Computed values

orthorhombic MgZnNa4Si2Se8 [Amm2] / PBEsol / mean distance from Zn to its 4 nearest neighbours 2.503 Å
hexagonal Y4ZnN3 [P6_3/mmc], neutral vacancy on the zinc sublattice, 48-atom cell, μi = μi(pure element) / HSE06 (remark: doubtful: it includes the strain energy of another functional's geometry) / formation energy 0.9 eV
trigonal Sn4PtSe10 [P-3m1], neutral selenium self-interstitial, 45-atom cell, μi = μi(pure element) / r²SCAN (remark: doubtful: it includes the strain energy of another functional's geometry) / formation energy 1.6 eV
(11-20)-oriented rhombohedral Ga4BAs4Sb surface [R3m], d_slab = 5.9 Å / HSE06 / electron affinity 4.3 eV
open-framework elemental silicon (Si24) [Cmcm] / HSE06 / theoretical widest gap near the Fermi level 1.145 eV / theoretical gap between filled and empty levels 1.145 eV; vs observed: band gap = 1.3 eV (Si24, orthorhombic, direct, approximate value)
BaCrS2 [P4/nmm], Cu substituting for Cr, 1 in 8 / r2SCAN+rVV10 / theoretical gap between filled and empty levels 0.000 eV
Ta4AgAu [P1] / HSE06 (remark: doubtful: it includes the strain energy of another functional's geometry) / energy of mixing from Ta2Au and Ta2Ag in the C2/m structure -0.117 meV/atom
tetragonal Ni5GeS2 [I4/mmm], 2D sheet, 1 ML / r²SCAN / work function 5.3 eV